We ran DFT (r2SCAN) on GeSiC2 (P3m1) (+2% biaxial strain in the (0001) plane, other dimensions held) and found that its E$_{strained}$ − E$_{unstrained}$ is 15.28 meV per atom and its mean in-plane normal stress in the tension-positive convention is 10.53 GPa.
When CdHg$_3$S$_3$Te (Pmm2) is calculated with MACE-MPA-0 (machine-learned potential), the volume per atom is 23.7 Å³/atom.
When VSi$_3$ (vanadium silicide) (Pm$\bar{3}$n) (same cell size and shape as VGe$_3$) is calculated with r2SCAN+rVV10, the net spin moment is 0.43 μB/atom.
We ran PBE+D3(BJ) on Cd$_4$TeS$_3$ (P$\bar{4}$3m) (+0.8% [111] uniaxial strain) and found that its calculated minimum direct band gap is 0.718 eV.
We ran DFT-PBEsol on Ba2TiReO6 (Fm-3m) and found that its crystal density is 7.954 g/cm^3, its mean nearest-neighbour distance is 2.150 Å, its cell parameter a is 7.963 Å and its average distance from the Ba site to its 12 nearest neighbors is 2.815 Å.
When alpha-beryllium dichloride (+4.5% [001] uniaxial strain, lateral dimensions fixed) is calculated with rev-vdW-DF2, the hole effective mass m$_h$* harmonically averaged over directions is 2.641 m_0, the E$_{strained}$ − E$_{unstrained}$ is 9.241 meV per atom and the uniaxial stress (tension positive) is 3.179 GPa.
When Ag$_2$Hg intermetallic (P6/mmm) is calculated with PW91 (remark: doubtful), the mean magnitude of the group velocity on the Fermi surface is 10.96 10⁵ m/s.
When KCuVN$_2$ (potassium copper vanadium nitride) (P$\bar{4}$m2) is calculated with DFT-PBE, the D(E) averaged from about 0.2 eV below to about 0.2 eV above E$_F$ is 0.344 states/eV per atom, the spin polarisation near the Fermi level is 60.31 % and the maximum local spin moment is 0.914 Bohr magnetons.
When MgTiO$_3$ (magnesium titanium trioxide) (I4/mcm) is calculated with DFT (LDA) (remark: doubtful), the effective mass of electrons is 0.77 m_0.
We ran DFT-PBEsol on CuMn$_2$InTe$_4$ (copper manganese indium telluride) (I$\bar{4}$2m) and found that its hole effective mass m$_h$* harmonically averaged over directions is 0.616 m_0 and its maximum local spin moment is 4.409 Bohr magnetons.
We ran DFT-PBEsol on SnGeO$_4$ (Cmmm) and found that its Voigt–Reuss–Hill shear modulus is 106.9 GPa, its Young's modulus (Voigt–Reuss–Hill average) is 275.4 GPa, its VRH Poisson's ratio is 0.288, its longitudinal acoustic velocity (polycrystalline average) is 7.402 km s⁻¹ and its shear sound speed (polycrystalline) is 4.037 km s⁻¹.
We ran DFT-PBEsol on HfVN2 (P4/mmm) (spins alternating (100) planes) and found that its crystal density is 10.45 g/cm^3 and its mean nearest-neighbour distance is 2.166 Å.
We ran DFT (LDA) on ReMoN$_2$O$_2$ (Pc) (6 GPa) and found that its D(E) averaged from about 0.4 eV below to about 0.4 eV above E$_F$ is 0.304 states/eV per atom.
When In$_2$AlAs$_2$Sb (P3m1) is calculated with PET-OMAD-S (machine-learned potential), the volume per atom is 28.4 Å³/atom.
We ran vdW-DF on YNi$_2$P$_2$ (yttrium nickel phosphide) (I4/mmm) and found that its volume per atom is 14.9 Å³/atom.
When CoGe$_2$ (cobalt digermanide) (Cmce) (+1% [010] uniaxial strain) is calculated with PBE+rVV10L, the D(E) averaged from about 0.4 eV below to about 0.4 eV above E$_F$ is 0.414 states/eV per atom.